crystal, case, theory, remark, result
amorphous 1:3:2 indium-gallium-zinc oxide, "Zn atom (bonded to 4 O; 3.70 Å from the defect) at an O vacancy holding one H (charge +1; as H on metal; the missing O was bonded to 1 In, 1 Ga and 1 Zn; nearest metals Zn at 1.7 Å, Ga at 2.0 Å, In at 2.6 Å, Ga at 3.1 Å and Ga at 3.2 Å)", HSE06 on r²SCAN geometries, such values missed their lab check; a learned potential made the glass, C_Q (e²qQ/h) of ⁶⁷Zn 18.2 MHz
NiSi(111) slab with one B atom substituted at the Si site 2.5 Å below its Ni/Si-terminated surface, "crystal axes b, a, c in order of increasing length", RPBE on rescaled rev-vdW-DF2 geometries, the same calculation in rev-vdW-DF2 missed its lab check on pure metals, "substitution energy of B for Si (B referenced to gas-phase BH₃ minus 3/2 H₂, Si to solid Si) 0.47 eV; segregation energy relative to the equivalent site 4.9 Å below the surface (negative if this site is favored) -0.05 eV"
reaction cyclo[CH2CH2CH2CHCHCH]* → chd* + H* on N/Ti-terminated TiN(100), "chd: 1,3-cyclohexadiene", rev-vdW-DF2, not checked against measurements, reaction energy at infinite separation of the adsorbed species 1.11 eV
OH-terminated amorphous Al₂O₃ (7.2 OH nm⁻²), "Al atom (bonded to 3 Cl, and to O of the surface) of intact adsorbed AlCl3, adsorbed at an areal density of 0.90/nm²", HSE06 ΔSCF on r²SCAN+rVV10 geometries, "not checked against measurements; one small patch, and a learned potential made the glass; the surface is metastable, as it has a lower form; a bond of the surface opens", Al 2p3/2 binding energy shift relative to Al bonded to 3 Cl in gas-phase AlCl₃ -2.64 eV